DFT results

* tetragonal Ag2CoNiAl4 (space group P4mm), constrained to the Ru2CoNiAl4 lattice: rVV10 density of electronic states g(E) within roughly 0.2 eV on either side of the Fermi level 0.295 states/eV per atom, spin polarisation near the Fermi level -8.49 %, largest atomic spin magnetic moment 0.622 Bohr magnetons
* orthorhombic HfNb2Mo (space group Immm): WC density of electronic states g(E) within roughly 0.2 eV on either side of the Fermi level 1.124 states/eV per atom, Fermi velocity averaged over the Fermi surface 4.070 10⁵ m/s
* rhombohedral W5Al2C3 (space group R-3m): DFT-LDA density of electronic states g(E) within roughly 0.2 eV on either side of the Fermi level 0.624 states/eV per atom
* rhombohedral Mn3Pt2Fe3 (space group R-3m): HSE (remark: not the ground state) density of electronic states g(E) within roughly 0.2 eV on either side of the Fermi level 0.250 states/eV per atom, spin polarisation near the Fermi level -4.41 %, largest atomic spin magnetic moment 4.381 Bohr magnetons
* monoclinic PdHgCu3 (space group C2/c): OFR2 density of electronic states g(E) within roughly 0.2 eV on either side of the Fermi level 0.305 states/eV per atom
* tetragonal Ta4VMn5 (space group P4/mmm): GGA-PBEsol density of electronic states g(E) within roughly 0.2 eV on either side of the Fermi level 0.307 states/eV per atom
* HgSnS2 (space group Amm2): DFT-LDA density of electronic states g(E) within roughly 0.2 eV on either side of the Fermi level 0.402 states/eV per atom, Fermi velocity averaged over the Fermi surface 6.806 10⁵ m/s
* hexagonal SrAg4Zn (space group P-6m2), (0001) in-plane biaxial strain of +3%: r²SCAN density of electronic states g(E) within roughly 0.2 eV on either side of the Fermi level 0.392 states/eV per atom, energy difference ΔE with respect to the unstrained lattice 10.73 meV/atom, average in-plane stress (tensile positive) 2.507 GPa